Calculated properties

| Compound | Symmetry | Theory | N(E) within ~0.2 eV of E_F [states/eV per atom] |
|---|---|---|---|
| rhombohedral RhPt2Sn4 | R-3m | mBEEF | 0.337 |